Within rev-vdW-DF2, atomic F on Zn-precovered Rh(111) (11.9 Zn/nm²) (simulation cell of 1.01 nm² in the surface plane) (remark: the surface itself rearranges; the layer rearranges into a higher form than its reference, and a lower one may exist) is found to have a shortest F-Zn distance (adsorbate F, surface Zn) of 1.98 Å.